- Cr₃O₈ [P1̄, No. 2], element: Li: r²SCAN avg. E_bind of interstitial Li 4.75 eV/atom, average lithium insertion voltage 4.75 V, volumetric swelling on lithium uptake -7.2 %, ΔE vs. competing phases (Li-filled host) -23 meV/atom, average voltage V_ave on Li uptake 4.75 V
- Cu(AsF₆)F [Imma, No. 74]: r²SCAN avg. E_bind of interstitial Li 3.67 eV/atom, volumetric swelling on lithium uptake 6.0 %, average lithium insertion voltage 3.67 V, ΔE vs. competing phases (Li-filled host) 57 meV/atom, average voltage V_ave on Li uptake 3.67 V
- Mn₂CrO₆ [P1, No. 1], element: Li: r²SCAN+U avg. E_bind of interstitial Li 3.85 eV/atom, average lithium insertion voltage 3.85 V, volumetric swelling on lithium uptake 3.4 %, lithium atoms accommodated per host formula unit 0.5, ΔE vs. competing phases (Li-filled host) 26 meV/atom
- CoF₃ [C2/c, No. 15], element: Li: r²SCAN+U avg. E_bind of interstitial Li 4.85 eV/atom, average lithium insertion voltage 4.85 V, volumetric swelling on lithium uptake 6.0 %, lithium atoms accommodated per host formula unit 0.5, ΔE vs. competing phases (Li-filled host) 36 meV/atom
- Al₂CrV₂O₁₁ [Cm, No. 8], element: Li: r²SCAN avg. E_bind of interstitial Li 3.35 eV/atom, average lithium insertion voltage 3.35 V, volumetric swelling on lithium uptake -4.6 %, ΔE vs. competing phases (Li-filled host) 58 meV/atom, average voltage V_ave on Li uptake 3.35 V
- MnAsO₄ [C2/c, No. 15], element: Li: r²SCAN+U avg. E_bind of interstitial Li 3.55 eV/atom, average lithium insertion voltage 3.55 V, volumetric swelling on lithium uptake 11.3 %, lithium atoms accommodated per host formula unit 1, ΔE vs. competing phases (Li-filled host) -7 meV/atom
- CrO(AsO₄) [Cc, No. 9], element: Li: r²SCAN avg. E_bind of interstitial Li 3.24 eV/atom, average lithium insertion voltage 3.24 V, volumetric swelling on lithium uptake 4.9 %, lithium atoms accommodated per host formula unit 1, ΔE vs. competing phases (Li-filled host) 147 meV/atom
- CrBO3 [Pnma], element: Li: r²SCAN+U avg. E_bind of interstitial Li 1.17 eV/atom, average lithium insertion voltage 1.17 V, volumetric swelling on lithium uptake 32.5 %, lithium atoms accommodated per host formula unit 1, ΔE vs. competing phases (Li-filled host) 141 meV/atom
- Cr₂F₉ [P1, No. 1], element: Li: r²SCAN+U avg. E_bind of interstitial Li 6.32 eV/atom, average lithium insertion voltage 6.32 V, volumetric swelling on lithium uptake 4.7 %, lithium atoms accommodated per host formula unit 1, ΔE vs. competing phases (Li-filled host) 12 meV/atom
- Li₄Mn₃O₈ [F222, No. 22], element: Li: r²SCAN+U avg. E_bind of interstitial Li 3.77 eV/atom, average lithium insertion voltage 3.77 V, volumetric swelling on lithium uptake 4.1 %, ΔE vs. competing phases (Li-filled host) 27 meV/atom
- Cu₂MgO₄ [I4₁/a, No. 88], element: Li: r²SCAN avg. E_bind of interstitial Li 2.72 eV/atom, average lithium insertion voltage 2.72 V, volumetric swelling on lithium uptake 12.7 %, lithium atoms accommodated per host formula unit 1, ΔE vs. competing phases (Li-filled host) 98 meV/atom
- CuGaF₆ [P4₂nm, No. 102], element: Li: r²SCAN avg. E_bind of interstitial Li 5.58 eV/atom, average lithium insertion voltage 5.58 V, volumetric swelling on lithium uptake 6.0 %, lithium atoms accommodated per host formula unit 1, ΔE vs. competing phases (Li-filled host) 8 meV/atom
- MgFe₂O₄ [R3m, No. 160], element: Li: r²SCAN avg. E_bind of interstitial Li 1.94 eV/atom, average lithium insertion voltage 1.94 V, volumetric swelling on lithium uptake -0.3 %
- α-V₂O₅ [Pmmn, No. 59], element: Li: r²SCAN+U avg. E_bind of interstitial Li 3.28 eV/atom, average lithium insertion voltage 3.28 V, volumetric swelling on lithium uptake 6.0 %, lithium atoms accommodated per host formula unit 1, ΔE vs. competing phases (Li-filled host) 50 meV/atom
- zircon-type YVO₄, element: Li: r²SCAN avg. E_bind of interstitial Li 1.31 eV/atom, average lithium insertion voltage 1.31 V, volumetric swelling on lithium uptake 5.0 %, lithium atoms accommodated per host formula unit 1, ΔE vs. competing phases (Li-filled host) 76 meV/atom
- Co₂VO₄(AsO₄) [Amm2, No. 38], element: Li: r²SCAN+U avg. E_bind of interstitial Li 4.14 eV/atom, average lithium insertion voltage 4.14 V, volumetric swelling on lithium uptake 4.3 %, lithium atoms accommodated per host formula unit 1, ΔE vs. competing phases (Li-filled host) 51 meV/atom
- CuNiCo₃O₈ [Cm, No. 8], element: Li: r²SCAN+U avg. E_bind of interstitial Li 5.02 eV/atom, average lithium insertion voltage 5.02 V, volumetric swelling on lithium uptake 0.8 %, ΔE vs. competing phases (Li-filled host) 15 meV/atom, average voltage V_ave on Li uptake 5.02 V
- MnF4 [C2], element: Li: r²SCAN+U avg. E_bind of interstitial Li 5.70 eV/atom, average lithium insertion voltage 5.70 V, volumetric swelling on lithium uptake 11.1 %, lithium atoms accommodated per host formula unit 0.5, ΔE vs. competing phases (Li-filled host) 21 meV/atom
- CoGeF₈ [P1̄, No. 2], element: Li: r²SCAN+U avg. E_bind of interstitial Li 6.90 eV/atom, average lithium insertion voltage 6.90 V, volumetric swelling on lithium uptake 8.5 %, lithium atoms accommodated per host formula unit 1, ΔE vs. competing phases (Li-filled host) 17 meV/atom
- CuMnTeO₆ [Pnn2, No. 34], element: Li: r²SCAN+U avg. E_bind of interstitial Li 3.58 eV/atom, average lithium insertion voltage 3.58 V, volumetric swelling on lithium uptake 8.3 %, lithium atoms accommodated per host formula unit 1, ΔE vs. competing phases (Li-filled host) 35 meV/atom
- VO(AsO₄) [P1, No. 1], element: Li: r²SCAN+U avg. E_bind of interstitial Li 3.82 eV/atom, average lithium insertion voltage 3.82 V, volumetric swelling on lithium uptake 0.1 %, lithium atoms accommodated per host formula unit 0.5, ΔE vs. competing phases (Li-filled host) -3 meV/atom
- MnCr5O16 [P21/c], element: Li: r²SCAN avg. E_bind of interstitial Li 4.30 eV/atom, average lithium insertion voltage 4.30 V, volumetric swelling on lithium uptake -6.7 %, lithium atoms accommodated per host formula unit 2, ΔE vs. competing phases (Li-filled host) 12 meV/atom
- CrGeO4 [I41md], element: Li: r²SCAN+U avg. E_bind of interstitial Li 3.09 eV/atom, average lithium insertion voltage 3.09 V, volumetric swelling on lithium uptake 15.1 %, lithium atoms accommodated per host formula unit 1
- SrGdVO₄ [I4mm, No. 107], element: Li: r²SCAN avg. E_bind of interstitial Li -0.19 eV/atom, average lithium insertion voltage -0.19 V, volumetric swelling on lithium uptake 20.7 %, ΔE vs. competing phases (Li-filled host) 148 meV/atom